Computed values

PBEsol on HSE06 geometries predicts that a zinc dopant on an aluminum site paired with a hydrogen interstitial defect in aluminum nitride (charge -1, spin 1/2, about Cs symmetry, nucleus: Al with 4 N at 1.87 to 1.90 Å, 4.0 Å from the atom with the most spin) (remark: this charge is never the stable one; the isotropic part lacks core polarization) has an isotropic ²⁷Al HFCC of 32.1 MHz and an axial part b of the aluminum-27 hyperfine interaction (A∥ = A_iso + 2b) of 2.49 MHz.
r2SCAN on HSE06 geometries predicts that a platinum interstitial defect in alpha-aluminum oxide (charge +1, spin 1/2, about C1 symmetry, nucleus: Al with 4 O at 1.75 to 1.95 Å and 1 Pt at 2.19 Å, 2.19 Å from the atom with the most spin) (remark: the isotropic part lacks core polarization) has an isotropic ²⁷Al HFCC of -34.7 MHz and an axial part b of the aluminum-27 hyperfine interaction (A∥ = A_iso + 2b) of -0.78 MHz.